First-principles data

monoclinic O3RbTa by r2SCAN → minimum coincidence cell area A_min on 4H-SiC(0001) for a misfit of at most 2% 139 Å², misfit strain for the best simple match to 4H-SiC(0001) 18.5 %